Computed values

Task: estimate the MACE-MPA-0 (machine-learned potential) result for BeCuAgGeSe₄ [I4̄, no. 82].
Answer: energy of formation -0.3 eV per atom

Task: estimate the optB88-vdW result for TiNbWAl [I4/mmm, no. 139] (remark: doubtful: it includes the strain energy of another functional's geometry).
Answer: energy of formation -0.2 eV per atom